{"formula": "Co₇Zr₄Ge₆", "sg": "#229", "xc": "DFT (LDA)", "remark": "doubtful: it includes the strain energy of another functional's geometry", "ΔEf [eV atom⁻¹]": -0.72}
{"formula": "Ru4PdGa5", "sg": "P4/mmm", "xc": "DFT (r2SCAN)", "ΔEf [eV atom⁻¹]": -0.41}